Computed values

Within DFT (r2SCAN), neutral V(Pd) (next to 12 Pd) in Mo-Pd compound MoPd4 (R-3m) (periodic cell with 35 atoms) is found to have a mean outward shift of the defect site's first shell of neighbours of -0.029 Å and a largest shift of a host atom of 0.040 Å.
Within DFT (r2SCAN), a neutral Ti vacancy in Ti2TaGe2 (P4/mbm) (30-atom cell) is found to have a mean outward shift of the defect site's first shell of neighbours of -0.115 Å and a largest shift of a host atom of 0.227 Å.
Within DFT (r2SCAN), neutral I(Pb) in cesium lead iodide (CsPbI3) (Cmcm) (periodic cell with 30 atoms) is found to have a mean outward shift of the defect site's first shell of neighbours of 0.213 Å and a largest shift of a host atom of 0.421 Å.
Neutral Tl(Al) in sodium thallium aluminum fluoride (NaTl2AlF6) (Fm-3m) (periodic cell with 40 atoms) was studied in hybrid DFT (HSE06), where its mean outward shift of the defect site's first shell of neighbours equals 0.294 Å and its largest shift of a host atom equals 0.294 Å.
Neutral V(Ga) (next to 3 As and 1 Sb) in Ga4PAs2Sb (Pm) (periodic cell with 32 atoms) was studied in DFT (r2SCAN), where its mean outward shift of the defect site's first shell of neighbours equals -0.289 Å and its largest shift of a host atom equals 0.773 Å.
Within DFT (r2SCAN), neutral V(Ir) in Ir-Rh-Ga compound Ir2RhGa6 (P-3m1) (periodic cell with 36 atoms) is found to have a mean outward shift of the defect site's first shell of neighbours of -0.076 Å and a largest shift of a host atom of 0.326 Å.
A neutral Sr vacancy (9-fold site) in Sr5Au2Ga (Fmmm) (32-atom cell) was studied in DFT (r2SCAN), where its mean outward shift of the defect site's first shell of neighbours equals -0.101 Å and its largest shift of a host atom equals 0.595 Å.
Within DFT (r2SCAN), a neutral La vacancy (next to 3 P and 3 S) in La3P2S (P-3m1) (54-atom cell) is found to have a mean outward shift of the defect site's first shell of neighbours of 0.122 Å and a largest shift of a host atom of 0.133 Å.